DFT results

- SrLa4Al4TiO15 (Pmma): r²SCAN average electron effective mass 2.00 m₀